Computed values

YKS2 (R-3m) | GGA-PBE | lattice parameter a 4.051 Å | unit cell dimension c 22.09 Å | calculated density 3.047 g cm⁻³ | mean nearest-neighbour (NN) spacing 2.880 Å | d_min(K–first shell) 3.210 Å | longest K bond length in the first coordination shell 3.210 Å; vs experiment: a = 4.022 Å (α-NaFeO2 type, X-ray diffraction)
rhombohedral Al4C3 (R-3m), +3% biaxial strain in the (0001) plane | GGA-PBEsol | lattice parameter a 3.439 Å | unit cell dimension c 24.77 Å | calculated density 2.827 g cm⁻³ | mean nearest-neighbour (NN) spacing 1.987 Å | d_min(C–first shell) 1.919 Å | longest C bond length in the first coordination shell 2.217 Å; vs experiment: unstrained Al4C3 (D71, R-3m): a = 3.33, c = 24.94 Å; unstrained Al4C3 (R-3m): density 2.99 g/cm³ (specific gravity)